Calculated properties

## trigonal In3Pd2 in P-3m1, no. 164, Ta-on-Pd substitution, 1-in-12 replacement
r²SCAN results
density of states within about 0.4 eV of the Fermi level: 0.346 states/eV per atom

## cubic ZnPt6Sb in Fm-3m, no. 225, neutral Pt-site vacancy, 32-atom simulation cell, with respect to the elemental phases
r2SCAN+rVV10 results
formation energy: 0.72 eV